{"formula": "Co1 Si1 V1", "case": "(110) film, slab thickness of about 12 Å, indexed in the ordered cell, Si atoms nearest the surface replaced with Ga", "xc": "DFT-LDA", "remark": "doubtful", "work function [eV]": 4.5}
{"formula": "rock-salt LaTe", "sg": "Fm-3m", "case": "(001) surface, 9.7 Å film", "xc": "DFT (PBE)", "work function [eV]": 2.7}
{"formula": "Cu1 O2 Sn1", "sg": "P4mm", "case": "sheet, thickness of 3 layers", "xc": "PBE+D3(BJ)", "remark": "doubtful: the k-mesh, or the interpolation on it, may be too coarse", "work function [eV]": 5.0}
{"formula": "FeB-type TiSi", "sg": "Pnma", "case": "(010) face, 3.6 Å slab", "xc": "DFT (PBE)", "work function [eV]": 4.3}